First-principles data

We ran MEAM (force field) on PtNi in No. 166 (-1% (11-20) biaxial strain) (remark: without LO-TO splitting) and found that its top optical phonon is 242 cm⁻¹.

We ran PBEsol on CdAl4As4S in No. 160 (+0.75% (0001) biaxial strain) (remark: without LO-TO splitting) and found that its top optical phonon is 444 cm⁻¹.

When Cs2TlCl3 in Immm (+1.5% biaxial strain in the (001) plane) is calculated with PET-OMAD-S+D3(BJ) (machine-learned potential) (remark: without LO-TO splitting), the top optical phonon is 135 cm⁻¹.

We ran AM05 on La7In in No. 225 (remark: without LO-TO splitting) and found that its top optical phonon is 121 cm⁻¹.

When CaSnSe2 in No. 166 is calculated with r2SCAN (remark: without LO-TO splitting), the top optical phonon is 205 cm⁻¹.

We ran MACE-MPA-0 (machine-learned potential) on AuBiW2O8 in I-4 (remark: without LO-TO splitting) and found that its top optical phonon is 830 cm⁻¹.

We ran PET-OMAD-S (machine-learned potential) on VAgZn2 in P4/mmm (remark: without LO-TO splitting) and found that its top optical phonon is 249 cm⁻¹.

When Au2AgGa in No. 123 is calculated with PET-OMat-S (machine-learned potential) (remark: without LO-TO splitting), the top optical phonon is 138 cm⁻¹.

We ran HSEsol on Zn4SeSPo2 in No. 82 (under uniaxial strain of +3% in the [110] direction) (remark: without LO-TO splitting) and found that its top optical phonon is 286 cm⁻¹.

We ran N12 on ZnHg3Se4 in Amm2 (remark: without LO-TO splitting) and found that its top optical phonon is 184 cm⁻¹.

We ran PBEsol on Ba3Ga4O9 in R-3m (remark: without LO-TO splitting) and found that its top optical phonon is 679 cm⁻¹.

We ran MACE-MPA-0 (machine-learned potential) on Zr6CO2 in No. 162 (remark: without LO-TO splitting) and found that its top optical phonon is 482 cm⁻¹.